Q: What does DFT (PBEsol) give for diffusion of the pair of substitutional Cu and a vacancy on Si sites along the (011) twin boundary in MnP-type NiSi (remark: not checked against measurements)?
A: The defect formation energy at the boundary minus that of the same defect in bulk NiSi is -0.34 eV.

Q: What does RPBE give for diffusion of the Ni self-interstitial along the coincidence interface of Pnma NiSi(010) with Ta-terminated WC-type TaN(0001) (matched at 5:19 surface cells, rotated by 7.4°, TaN strained by 3.5% and -3%) (remark: the same calculation in r2SCAN missed its lab check; an idealized interface; the defect's lowest form includes an antisite, and might come apart)?
A: The defect formation energy at the boundary minus that of the same defect in bulk NiSi is -1.22 eV.